Computed values

crystal, space group, functional, result
aluminum vanadium oxide (AlVO4), Cmm2, DFT (r2SCAN), magnetic moment 0.00 μ_B/atom
Sc3ON2, Immm, DFT (r2SCAN), volume per atom 11.2 Å³/atom